DFT results

gaseous Ta(OH), name: hydroxotantalum
functional: B2GP-PLYP-D3(BJ)//ωB97X-D3(BJ)
remark: not checked against measurements; spin-contaminated
vertical IP: 6.81 eV
electron affinity at the fixed neutral geometry: 0.30 eV
adiabatic electron affinity: 0.44 eV
VDE of the anion: 0.41 eV

gaseous HfCpCl2, name: dichloro(cyclopentadienyl)hafnium
functional: ωB97M-V//ωB97X-D3(BJ)
remark: not checked against measurements
vertical IP: 6.82 eV
adiabatic ionisation potential (AIP): 6.72 eV
electron affinity at the fixed neutral geometry: 0.60 eV

gaseous RuF3(NH2), name: amidotrifluororuthenium
functional: r2SCAN-D4//ωB97X-D3(BJ)
remark: not checked against measurements; a ground state's spin is unsure
vertical IP: 10.03 eV
adiabatic ionisation potential (AIP): 9.44 eV
electron affinity at the fixed neutral geometry: 2.94 eV
adiabatic electron affinity: 3.12 eV

gaseous ZnCl(hfac), name: chloro(hexafluoroacetylacetonato)zinc
functional: r2SCAN-D4//ωB97X-D3(BJ)
remark: not checked against measurements
vertical IP: 10.07 eV
adiabatic ionisation potential (AIP): 9.92 eV
electron affinity at the fixed neutral geometry: 1.76 eV
adiabatic electron affinity: 2.35 eV
VDE of the anion: 2.69 eV

gaseous SbF4, name: antimony tetrafluoride
functional: r2SCAN-D4//ωB97X-D3(BJ)
remark: not checked against measurements
vertical IP: 11.32 eV
adiabatic ionisation potential (AIP): 10.04 eV
electron affinity at the fixed neutral geometry: 3.46 eV
adiabatic electron affinity: 4.46 eV
VDE of the anion: 5.02 eV

gaseous WCl5, name: tungsten pentachloride
functional: ωB97M-V//ωB97X-D3(BJ)
remark: not checked against measurements
vertical IP: 8.97 eV
adiabatic ionisation potential (AIP): 8.82 eV
electron affinity at the fixed neutral geometry: 3.30 eV
adiabatic electron affinity: 3.58 eV
VDE of the anion: 3.80 eV

gaseous AlMe2(SiCl3), name: dimethyl(trichlorosilyl)aluminium
functional: CCSD(T)//ωB97X-D3(BJ)
remark: not checked against measurements
vertical IP: 9.58 eV
first adiabatic ionization energy (cation relaxes to a rearranged structure): 8.48 eV
electron affinity at the fixed neutral geometry: 0.45 eV
adiabatic electron affinity: 1.13 eV
VDE of the anion: 1.95 eV

gaseous GaMe2(NH3), name: amminedimethylgallium
functional: CCSD(T)//ωB97X-D3(BJ)
remark: not checked against measurements
vertical IP: 6.01 eV
adiabatic ionisation potential (AIP): 4.93 eV
electron affinity at the fixed neutral geometry: 0.30 eV
EA_ad (anion is a loosely bound fragment complex): 0.68 eV
negative-ion vertical detachment energy (ion made up of loosely held fragments): 1.55 eV